First-principles data

PBEsol predicts that TiAsH (F-43m) has a formation enthalpy of -0.01 eV/atom.
LDA predicts that Ca2GeP4Sn (#82) has a formation enthalpy of -0.51 eV/atom.
PBEsol predicts that AgBiBr6Li2 (#146) has a formation enthalpy of -1.09 eV/atom.
LDA gives Be2Pb2SSe3 (#156) (remark: doubtful: it includes the strain energy of another functional's geometry) a formation enthalpy of -0.47 eV/atom.